First-principles data

| formula | space group | functional | remark | result |
|---|---|---|---|---|
| Y2W2O7 | C2/m | HSE06 hybrid DFT | - | theoretical direct band gap 1.16 eV |
| BaCuN | P42/mmc | r2SCAN meta-GGA | - | L* 61; color coordinate a* -1; CIELAB yellow-blue coordinate b* 5; C* 5 |
| CrNi | P4/mmm | r2SCAN meta-GGA | - | maximum ρλ over the transport axes 12.5 ×10⁻¹⁶ Ω m²; transport spin polarization 3 % |
| Pd5AgGe2 | Immm | r2SCAN meta-GGA | - | plasma frequency 4.52 eV; root-mean-square Fermi velocity 5.95 ×10⁵ m/s; product of resistivity and mean free path 15.9 ×10⁻¹⁶ Ω m²; plasma frequency along the direction where it is lowest 4.11 eV; maximum Drude plasma frequency 4.79 eV; resistivity × MFP along the best axis 13.5 ×10⁻¹⁶ Ω m² |
| Ca2ZnAs2 | Cmc21 | r2SCAN shifted to the HSE06 gap | - | refractive index extrapolated to infinite wavelength 3.00; clamped-ion dielectric permittivity ε(∞) 9.03; index of refraction at 589 nm 3.53; birefringence in the long-wavelength limit 0.045; birefringence at 589 nm 0.135; direct-transition absorption onset at α = 1 × 10⁴ cm⁻¹ 1.77 eV |
| ZrTa3Co2 | Fmm2 | r2SCAN meta-GGA | - | formation energy from the elements -0.1 eV per atom |
| Ca2PtZn | Amm2 | r2SCAN meta-GGA | - | minimum platinum–zinc bond distance d_min 2.53 Å; minimum calcium–zinc bond distance d_min 3.03 Å; minimum calcium–platinum bond distance d_min 3.06 Å |
| Cs3Ca2H7 | I4/mmm | r2SCAN meta-GGA | - | energy above the convex hull 2 meV per atom; E_coh 2.35 eV per atom; ρ 3.09 g cm⁻³ |
| Nb6VSn | Pm-3 | r2SCAN meta-GGA | - | density of electronic states at εF 0.67 per eV per atom |
| HfZrAl6 | I4mm | r2SCAN meta-GGA | - | NN Al–Al separation 2.82 Å; minimum hafnium–aluminum bond distance d_min 2.82 Å; minimum zirconium–aluminum bond distance d_min 2.82 Å |
| HfPdCuSi2 | I-4m2 | r2SCAN meta-GGA | metallic, and in good metals electrons carry most of the heat | electronic thermal conductivity κe at 300 K estimated using the Wiedemann-Franz law 45 W/m·K; B/G 2.38; P-wave velocity VP 5.42 km/s; transverse acoustic velocity 2.81 km/s; average elastic wave velocity vm 3.15 km/s; characteristic Debye temperature Θ 382 K; lower limit of lattice thermal conductivity 1.0 W/m·K |
| RbNpS3 | Pm-3m | r2SCAN+rVV10 | - | mean Bader basin volume V_Bader of Rb 27.6 Å3; mean Bader basin volume V_Bader of Np 18.0 Å3; mean Bader basin volume V_Bader of S 30.9 Å3 |